compound & space group & case & functional & remark & result & measured \\
\hline
hexagonal Zr$_{4}$C$_{2}$AsSe & #187 & - & DFT (PBEsol) & - & density of states N(E) averaged over approximately E$_{F}$ ± 0.2 eV 0.379 states/eV per atom & - \\
hexagonal gadolinium palladium germanide (GdPdGe) & #189 & - & PBEsol+SOC & - & density of states N(E) averaged over approximately E$_{F}$ ± 0.2 eV 0.322 states/eV per atom; maximum site-projected spin moment 6.760 μ_B; magnitude of the largest atomic orbital magnetic moment 0.037 μ_B & - \\
cubic FrKScAgCl$_{6}$ & #216 & - & DFT (r2SCAN) & - & formation energy from the elements -2.0 eV atom⁻¹ & - \\
tetragonal scheelite bismuth vanadate & - & (001)-plane biaxial strain: -0.8% & DFT (r2SCAN) & - & calculated lowest direct bandgap 2.489 eV & - \\
rhombohedral PbGeS$_{2}$O$_{8}$ & #166 & fixed BaGeS$_{2}$O$_{8}$ cell & hybrid DFT (HSE06) & - & calculated band gap 4.2 eV & - \\
tetragonal yttrium scandium oxide (Y$_{2}$Sc$_{2}$O) & #123 & - & DFT (PBEsol) & without LO-TO splitting & highest Γ-point phonon frequency 427 cm^-1 & - \\
TaNbN2 & P-3m1 & +1.5% biaxial strain in the (11-20) plane & r²SCAN+rVV10 & doubtful & mean magnitude of the group velocity on the Fermi surface 4.638 10⁵ m/s & - \\
orthorhombic lanthanum gold oxide (LaAuO$_{2}$) & #58 & (010)-plane biaxial strain: +1% & DFT (r2SCAN) & - & electron band mass 0.44 m_e & - \\
tetragonal Ta-Rh compound TaRh & #123 & - & DFT (PBEsol) & - & formation energy from the elements -0.5 eV atom⁻¹ & - \\
cubic potassium manganese chloride & #221 & under 1 GPa & DFT (r2SCAN) & doubtful & electron band mass 2.90 m_e & - \\
Al3BiTe2 & I4/mmm & - & optB88-vdW & - & mean atomic volume 27 Å^3/atom & - \\
tetragonal triuranium silicide & #139 & - & MACE-MPA-0 (machine-learned potential) & without LO-TO splitting & highest Γ-point phonon frequency 264 cm^-1 & - \\
tetragonal Cr-Rh compound CrRh$_{5}$ & #123 & uniaxial strain ε = -2.4% along [100] & DFT (r2SCAN) & - & unit cell dimension c 11.39 Å; ρ 11.87 g/cm^3; mean nearest-neighbour (NN) spacing 2.584 Å; minimum first-shell distance around Cr 2.563 Å; largest Cr–ligand distance in the first coordination shell 2.673 Å; ⟨ε$_{⊥}$⟩ 0.583 % & - \\
orthorhombic indium gallium oxide (InGaO$_{3}$) & #36 & (010)-plane biaxial strain: -1% & rev-vdW-DF2 & - & strain energy 2.054 meV/atom; mean in-plane normal stress in the tension-positive convention -2.387 GPa & - \\
Ti3ZrIn2C2 & P-3m1 & - & MS-PBEl & - & density of states N(E) averaged over approximately E$_{F}$ ± 0.4 eV 0.355 states/eV per atom & - \\
rhombohedral zirconium gallium carbide (Zr$_{5}$Ga$_{2}$C$_{3}$) & #166 & - & TM & - & formation energy from the elements -0.9 eV atom⁻¹ & - \\
C2H6N10S2 & P-1 & at 3 GPa & r²SCAN+D3(BJ) & - & lowest zone-center optical phonon frequency (negative if imaginary) 107.4 cm^-1 & - \\
Ru6BSi2 & P-62m & - & PBEsol+DMFT & - & maximum dynamically screened moment of a d shell in the paramagnetic state 0.128 μ_B; maximum equal-time d-shell moment 1.545 μ_B; effective mass enhancement 1.199 & - \\
Rh2O3(II)-type ferric oxide & #60 & - & r²SCAN-L & - & magnetic moment per atom 1.9 μB/atom & Fe2O3 (maghemite (γ)): saturation moment per atom 0.476 μB (0 K) \\
rhombohedral HfV$_{3}$C$_{3}$Si & #160 & fixed HfTa$_{3}$C$_{3}$Si cell & mBEEF & - & calculated band gap 0.0 eV & - \\
monoclinic K$_{4}$NaLiB$_{2}$P$_{4}$ & #8 & - & evGW0@r²SCAN & - & calculated lowest direct bandgap 3.443 eV; median energy of optical transitions 6.334 eV & - \\
monoclinic C$_{6}$Cl$_{2}$N$_{2}$S$_{4}$ & #14 & - & optB88-vdW & - & calculated lowest direct bandgap 0.889 eV & - \\
tetragonal Ag-Cu-Bi compound AgCu$_{3}$Bi$_{3}$ & #107 & - & MACE-MPA-0 (machine-learned potential) & - & arithmetic mean of the Voigt and Reuss shear moduli 11.14 GPa; isotropic Young's modulus in the Voigt–Reuss–Hill (VRH) scheme 30.91 GPa; C$_{11}$ 69.24 GPa; C$_{12}$ 42.93 GPa; C$_{13}$ 34.72 GPa; C$_{33}$ 52.92 GPa & - \\
D019 WCo3 & P63/mmc & - & DFT (r2SCAN) & - & a-axis lattice constant 5.053 Å; unit cell dimension c 4.109 Å; ρ 13.19 g/cm^3; mean nearest-neighbour (NN) spacing 2.483 Å & a = 5.11, c = 4.1 Å (D019, Ni3Sn type) \\
Mo4Se2TeS5 & Cm & on the lattice of Zr4Se2TeS5 & r²SCAN+SOC & - & density of states N(E) averaged over approximately E$_{F}$ ± 0.4 eV 0.654 states/eV per atom & - \\
cubic cobalt mononitride & #216 & - & hybrid DFT (HSE06) & - & calculated band gap 0.0 eV & - \\
CI3F3Sn & C2/m & - & r²SCAN+D3(BJ) & - & formation energy from the elements -1.1 eV atom⁻¹ & - \\
HfSnSi2O8 & I-4m2 & - & SevenNet-l3i5+D3(BJ) (machine-learned potential) & - & lowest zone-center optical phonon frequency (negative if imaginary) 131.9 cm^-1 & - \\
NbVFe6 & P-6m2 & - & DFT (PBEsol) & - & magnetic moment per atom 0.5 μB/atom & - \\
cubic In$_{2}$Ge$_{2}$S$_{7}$ & #227 & under 2 GPa & DFT (PBEsol) & - & mean atomic volume 20 Å^3/atom & - \\
tetragonal lanthanum copper silicide (LaCuSi) & #129 & - & BEEF-vdW & - & density of states N(E) averaged over approximately E$_{F}$ ± 0.2 eV 0.592 states/eV per atom & - \\
orthorhombic vanadium molybdenum tungsten sulfide (V$_{2}$MoWS$_{8}$) & #25 & - & PBEsol+DMFT & - & maximum dynamically screened moment of a d shell in the paramagnetic state 0.292 μ_B; maximum equal-time d-shell moment 1.798 μ_B; effective mass enhancement 1.227 & - \\